DFT results

CaLaNi2C6 (Fm-3m) (on the lattice of CaLaNi2O6) was studied in DFT (PBEsol), where its density of states within about 0.2 eV of the Fermi level equals 0.918 states/eV per atom and its largest spin moment on one atom equals 0.000 μB.
Ga2MgSc2 (#127) (+1% biaxial strain in the (001) plane) was studied in r2SCAN meta-GGA, where its density of states within about 0.2 eV of the Fermi level equals 0.648 states/eV per atom.
Al2Cu2Ga (#156) was studied in r2SCAN meta-GGA, where its density of states within about 0.2 eV of the Fermi level equals 0.270 states/eV per atom.
Within DFT (PBE), LiPtSc2 (#225) (on the lattice of Sc2PtGa) is found to have a density of states within about 0.2 eV of the Fermi level of 0.792 states/eV per atom and a mean Fermi velocity of 2.279 10⁵ m/s.
AuAg3In3Ga (Amm2) (-1% biaxial strain in the (010) plane) was studied in AM05, where its density of states within about 0.2 eV of the Fermi level equals 0.307 states/eV per atom, its energy relative to the unstrained cell equals 1.720 meV/atom and its mean in-plane stress, positive in tension equals -1.025 GPa.
In the lab, unstrained FeNi3 (Cu3Au type (L1_2), Pm-3m) shows an ordered moment of 2.97 μB (for Fe, 298 K, neutron diffraction and magnetization). FeNi3 (#65) (on the lattice of PdNi3) was studied in DFT (PBE), where its density of states within about 0.2 eV of the Fermi level equals 1.136 states/eV per atom, its mean Fermi velocity equals 2.653 10⁵ m/s, its spin polarisation near the Fermi level equals -71.43 % and its largest spin moment on one atom equals 2.839 μB.
Within MS2, AgIn (P-6m2) is found to have a density of states within about 0.2 eV of the Fermi level of 0.267 states/eV per atom.
BaBiMnP (#119) (on the lattice of BaMnPSb) was studied in TPSS, where its density of states within about 0.2 eV of the Fermi level equals 0.529 states/eV per atom and its largest spin moment on one atom equals 3.195 μB.
Within DFT-LDA, alpha-Ga is found to have a density of states within about 0.2 eV of the Fermi level of 0.207 states/eV per atom.
delta′-NNb was studied in TPSS, where its density of states within about 0.2 eV of the Fermi level equals 0.193 states/eV per atom and its mean Fermi velocity equals 4.701 10⁵ m/s.
Within optB88-vdW, B1 NZr is found to have a density of states within about 0.2 eV of the Fermi level of 0.341 states/eV per atom and a mean Fermi velocity of 10.08 10⁵ m/s.
Within DFT-LDA, BGaNP (#156) is found to have a density of states within about 0.2 eV of the Fermi level of 0.218 states/eV per atom.
CoNi2PtSi4 (#6) was studied in DFT (PBEsol), where its density of states within about 0.2 eV of the Fermi level equals 0.276 states/eV per atom.
Within DFT (PBEsol), GeNiRuSi (#11) (+1.5% biaxial strain in the (010) plane) is found to have a density of states within about 0.2 eV of the Fermi level of 0.389 states/eV per atom, an energy relative to the unstrained cell of 6.584 meV/atom and a mean in-plane stress, positive in tension of 4.918 GPa.
CHfN3Zr3 (#38) (-3.6% uniaxial strain along [001], other dimensions held) was studied in r2SCAN meta-GGA, where its density of states within about 0.2 eV of the Fermi level equals 0.249 states/eV per atom, its energy relative to the unstrained cell equals 31.61 meV/atom and its uniaxial stress, positive in tension equals -24.84 GPa.
Al2NiTi (#225) was studied in r2SCAN meta-GGA, where its density of states within about 0.2 eV of the Fermi level equals 0.637 states/eV per atom, its mean Fermi velocity equals 3.202 10⁵ m/s, its spin polarisation near the Fermi level equals 47.94 % and its largest spin moment on one atom equals 1.187 μB.
K2ZrWO6 (P4/mmm) (-0.8% biaxial strain in the (100) plane) was studied in DFT (PBE), where its density of states within about 0.2 eV of the Fermi level equals 0.101 states/eV per atom, its energy relative to the unstrained cell equals 1.993 meV/atom and its mean in-plane stress, positive in tension equals -3.010 GPa.
AgInPt6 (#123) (+2% biaxial strain in the (110) plane, other dimensions held) was studied in r2SCAN meta-GGA, where its density of states within about 0.2 eV of the Fermi level equals 0.911 states/eV per atom, its energy relative to the unstrained cell equals 17.98 meV/atom and its mean in-plane stress, positive in tension equals 8.501 GPa.
Within r2SCAN meta-GGA, Ga2La (#191) is found to have a density of states within about 0.2 eV of the Fermi level of 0.456 states/eV per atom and a mean Fermi velocity of 5.221 10⁵ m/s.
Within DFT (PBEsol), IrAl3 (Pmm2) (remark: doubtful) is found to have a density of states within about 0.2 eV of the Fermi level of 0.242 states/eV per atom.
rutile VO2 (P42/mnm) was studied in LAK, where its density of states within about 0.2 eV of the Fermi level equals 0.427 states/eV per atom, its spin polarisation near the Fermi level equals 100 % and its largest spin moment on one atom equals 1.116 μB.
Se4SnW (#10) was studied in rev-vdW-DF2, where its density of states within about 0.2 eV of the Fermi level equals 0.393 states/eV per atom.
Within RPBE, HfMoN2 (P-6m2) is found to have a density of states within about 0.2 eV of the Fermi level of 0.600 states/eV per atom and a mean Fermi velocity of 2.901 10⁵ m/s.
Within DFT (PBE), C3Sn2Ti (#156) is found to have a density of states within about 0.2 eV of the Fermi level of 0.503 states/eV per atom.